Computed values

We ran r²SCAN+U on Ba2 Mn1 O6 Ti1 (space group Fm-3m, cubic) and found that its B_0 is 176 GPa.

We ran r²SCAN on Al8 Li1 Mn2 (space group Cm, monoclinic) and found that its modulus of rigidity is 57 GPa and its elastic modulus is 140 GPa.

When In1 S4 Sb1 (space group P2/m, monoclinic) is calculated with HSEsol, the V/N is 23.5 A^3/atom.

When Mn2 O5 V1 (space group C2/c, monoclinic) is calculated with derived from displacements and Berry phases for the dielectric response (r²SCAN+U), the wavenumber of the lowest infrared-active vibration is 97 1/cm.

We ran r²SCAN+rVV10 on Ba6 O1 P3 (space group Cmc21, orthorhombic) and found that its ρ is 4.29 g/cm^3, its energy above the convex hull of competing phases is 58 meV per atom, its E_coh per atom is 4.15 eV atom⁻¹ and its N(E_F) is 0.24 per eV per atom.

When chalcopyrite AgGaSe2 (space group I-42d) is calculated with derived from AMSET without the carriers' screening of phonons (r²SCAN's bands fitted to HSE06's, with spin-orbit coupling), and from the phonons' Boltzmann equation (r²SCAN), the peak p-type ZT at 600 K with the lattice thermal conductivity scaled from 300 K is 0.75.

When MgMnB2O5 (space group P-1) is calculated with r²SCAN+U, the formation enthalpy is -2.68 eV atom⁻¹.

When Ga3 In1 O6 (space group R3, rhombohedral) (temperature: 900, bands: hse06, carriers: electrons, doping: 19) is calculated with perturbation theory (r²SCAN), the clamped-ion permittivity ε_∞ used for AMSET transport calculations is 4.2.

When Cd1 Mg2 S2 Se1 (space group P3m1, trigonal) is calculated with r²SCAN+rVV10, the net magnetic moment μ is 0.00 μB per atom.

We ran r²SCAN+rVV10 on Br6 Cs2 Hg1 Sb1 (space group Fm-3m, cubic) and found that its B_0 is 25 GPa.

We ran r²SCAN+rVV10 on Au4 La3 Si4 (space group Immm, orthorhombic) and found that its modulus of rigidity is 58 GPa and its elastic modulus is 148 GPa.

When O1 Se4 Zn5 (space group I-4m2, tetragonal) is calculated with HSE06, the computed direct gap E_g^dir is 2.02 eV.

When As2 Cu2 Sr1 (space group I4/mmm, tetragonal) is calculated with r²SCAN+rVV10, the spectral width of the hyperbolic region is 0.68 eV, the CIE 1976 a,b chroma is 8, the CIELAB lightness is 73, the a* value is -6, the color coordinate b* is 6 and the minimum plasma frequency over polarization directions is 3.52 eV.

We ran r²SCAN on Cs2 Ir1 Na2 O4 (space group C2/m, monoclinic) and found that its maximum local magnetic moment is 1.20 Bohr magnetons, its spontaneous magnetization is 0.00 T and its energy gain of the FM state over the most stable alternative spin configuration is -10 meV per magnetic atom.

We ran r²SCAN on C5 Hf1 Zr4 (space group R-3m, rhombohedral) and found that its ρ is 7.73 g/cm^3, its energy above the convex hull of competing phases is 2 meV per atom, its E_coh per atom is 7.74 eV atom⁻¹ and its N(E_F) is 0.13 per eV per atom.

We ran PBEsol on the (210) surface of Cr1 Nb4 Si3 (space group I4/mcm, tetragonal) (spin-unpolarized) and found that its workfunction is 4.33 eV.

We ran HSE06 on Tl6WO12 (space group R-3) and found that its computed direct gap E_g^dir is 1.37 eV.

When Br8 Na6 Sn1 (space group Fm-3m, cubic) is calculated with HSE06, the net magnetic moment μ is 0.00 μB per atom.

When O12 Ru3 Sr4 (space group Pmn21, orthorhombic) is calculated with r²SCAN, the absorption length at 30.4 nm (TDDFT) is 15.0 nm, the absorption length at 58.4 nm (TDDFT) is 8.6 nm, the reflectivity at 30.4 nm (TDDFT) is 2.01 % and the reflectivity at 58.4 nm (TDDFT) is 6.4 %.

When Ge2 Na6 S7 (space group C2/c, monoclinic) is calculated with TASK, the computed smallest vertical gap minus fundamental gap at the TASK level is 0.00 eV.

When Ir2 Nb1 (space group I41/amd, tetragonal) is calculated with r²SCAN, the average interband ε_2 from 800 to 2500 nm is 40.7, the ⟨σ_abs⟩/V over the 700–1350 nm band for a small sphere in H₂O is 2.8 μm² per μm³ and the ⟨σ_abs⟩/V over the 400–700 nm band for a small sphere in H₂O is 6.5 μm² per μm³.

We ran r²SCAN on Ga1 Na1 Te4 Zn2 (space group I-4, tetragonal) and found that its B_0 is 39 GPa.

When BiSb3Te3 (space group R3m) is calculated with HSE06, the computed band gap is 0.00 eV.

We ran a learned potential, quasi-harmonic to first order, on a structure that the potential relaxed and DFT didn't on Al1 B2 In1 O6 (space group R-3, rhombohedral) and found that its α_c (300 K, MLIP) is 8.8 10⁻⁶/K.

When Cu2 Mo1 O5 (space group C2/m, monoclinic) is calculated with an independent-particle absorption spectrum (r²SCAN, shifted to HSE06's gap), the computed blueshift of the optical absorption onset from the electronic band gap is 0.11 eV, the optical birefringence at 589 nm is 0.079 and the refractive index n (λ = 589 nm) is 2.24.

We ran r²SCAN+rVV10 on Cd1 In2 S2 Se2 (space group P-42m, tetragonal) and found that its V/N is 26.8 A^3/atom.

We ran HSE06, on the structure from r²SCAN+U on clinopyroxene CaFeSi2O6 and found that its optical permittivity ε_opt is 3.00.

When the (117) surface of Fe4 Mn1 (space group Fmmm, orthorhombic) is calculated with r²SCAN, the E_surf is 2.32 J m-2.

When Ga2 Se5 (space group I4/m, tetragonal) (gap: HSE06, wavelength: 800, thickness: 500) is calculated with r²SCAN+rVV10 with independent particles and HSE06's gap, the polarization anisotropy of the absorption onset is 0.19 eV, the absorption coefficient at 800 nm is 0.00 per μm, the theoretical maximum solar cell efficiency for a film 500 nm thick is 14.5 % and the ion-clamped dielectric constant within the independent-particle approximation (IPA) is 10.02.

When Hf1 Te4 (space group P4/mcc, tetragonal) is calculated with r²SCAN+rVV10, the formation enthalpy is -0.58 eV atom⁻¹.

We ran r²SCAN, from the Fermi surface on Ag1 Al1 Li2 (space group F-43m, cubic) and found that its average plasma frequency is 7.81 eV.

When O7 Te3 Tl2 (space group P-1, triclinic) is calculated with r²SCANh, the formation enthalpy is -1.02 eV atom⁻¹.